Computed values

Y3TiN4 (Pm-3m) by GGA-PBEsol (remark: doubtful: the cell and its end members may not have kept one structure) → energy relative to the composition-weighted average of YN and TiN in their Fm-3m forms 174.1 meV atom⁻¹